{"compound": "Sr5Mn5O13", "space_group": "P4/m, no. 83", "method": "r²SCAN+U", "net moment [μB per atom]": 0.00}
{"compound": "LiPd2Si", "space_group": "Fm-3m, no. 225", "method": "r2SCAN meta-GGA", "net moment [μB per atom]": 0.00}
{"compound": "KMgP", "space_group": "P4/nmm, no. 129", "method": "r²SCANh", "net moment [μB per atom]": 0.00}
{"compound": "ZnIr2S4", "space_group": "Fd-3m, no. 227", "method": "r2SCAN meta-GGA", "net moment [μB per atom]": 0.00}